Compound & Symmetry & Functional & Result \\
\hline
V-Pd-Pt compound VPd$_3$Pt$_2$ & Cmmm, orthorhombic & DFT-r2SCAN & states at the Fermi level per eV per atom of its element (V 3d) 1.86; states at the Fermi level per eV per atom of its element (Pd 4d) 0.70; states at the Fermi level per eV per atom of its element (Pt 5d) 0.81 \\
Ti-Nb-Ni-Zn compound Ti$_2$NbNi$_2$Zn$_2$ & R-3m, rhombohedral & DFT-r2SCAN & states at the Fermi level per eV per atom of its element (Ti 3d) 0.71; states at the Fermi level per eV per atom of its element (Nb 4d) 1.42; states at the Fermi level per eV per atom of its element (Ni 3d) 0.44; states at the Fermi level per eV per atom of its element (Zn 3d) 0.013 \\
Y4AuTe2S & P2/m & r2SCAN+rVV10 & states at the Fermi level per eV per atom of its element (Y 4d) 0.85; states at the Fermi level per eV per atom of its element (Au 5d) 0.066; states at the Fermi level per eV per atom of its element (Te 5s) 0.005; states at the Fermi level per eV per atom of its element (Te 5p) 0.12; states at the Fermi level per eV per atom of its element (S 3p) 0.042 \\
PdPtCu14 & Amm2 & DFT-r2SCAN & states at the Fermi level per eV per atom of its element (Pd 4d) 0.29; states at the Fermi level per eV per atom of its element (Pt 5d) 0.34; states at the Fermi level per eV per atom of its element (Cu 3d) 0.11 \\
Sr-Mg-Ir compound SrMg$_9$Ir$_2$ & I4$_1$/amd, tetragonal & DFT-r2SCAN & states at the Fermi level per eV per atom of its element (Sr 4d) 0.84; states at the Fermi level per eV per atom of its element (Ir 5d) 0.40 \\
Ni-Pd-Sn compound NiPd$_2$Sn$_4$ & R-3m, rhombohedral & DFT-r2SCAN & states at the Fermi level per eV per atom of its element (Ni 3d) 0.43; states at the Fermi level per eV per atom of its element (Pd 4d) 0.17; states at the Fermi level per eV per atom of its element (Sn 5s) 0.058; states at the Fermi level per eV per atom of its element (Sn 5p) 0.30 \\
ordered Hf$_{0.5}$Zr$_{1.5}$GeC & P3m1, trigonal & DFT-r2SCAN & states at the Fermi level per eV per atom of its element (Hf 5d) 0.45; states at the Fermi level per eV per atom of its element (Zr 4d) 0.60; states at the Fermi level per eV per atom of its element (Ge 4s) 0.012; states at the Fermi level per eV per atom of its element (Ge 4p) 0.26; states at the Fermi level per eV per atom of its element (C 2p) 0.052 \\
Rh-Pt compound RhPt & R-3m, rhombohedral & DFT-r2SCAN & states at the Fermi level per eV per atom of its element (Rh 4d) 1.75; states at the Fermi level per eV per atom of its element (Pt 5d) 1.42 \\
Ti-Pd-Zn compound Ti$_6$Pd$_5$Zn & Cmmm, orthorhombic & DFT-r2SCAN & states at the Fermi level per eV per atom of its element (Ti 3d) 1.20; states at the Fermi level per eV per atom of its element (Pd 4d) 0.25; states at the Fermi level per eV per atom of its element (Zn 3d) 0.023 \\
Ta-Pd-Cu compound TaPd$_6$Cu$_3$ & P2$_1$/m, monoclinic & DFT-r2SCAN & states at the Fermi level per eV per atom of its element (Ta 5d) 0.84; states at the Fermi level per eV per atom of its element (Pd 4d) 0.24; states at the Fermi level per eV per atom of its element (Cu 3d) 0.15 \\
Y-Au-Al compound YAu$_2$Al$_5$ & Immm, orthorhombic & DFT-r2SCAN & states at the Fermi level per eV per atom of its element (Y 4d) 0.45; states at the Fermi level per eV per atom of its element (Au 5d) 0.050; states at the Fermi level per eV per atom of its element (Al 3p) 0.19 \\
Zr-Cu-Au compound Zr$_2$CuAu & Pmma, orthorhombic & DFT-r2SCAN & states at the Fermi level per eV per atom of its element (Zr 4d) 0.72; states at the Fermi level per eV per atom of its element (Cu 3d) 0.057; states at the Fermi level per eV per atom of its element (Au 5d) 0.051 \\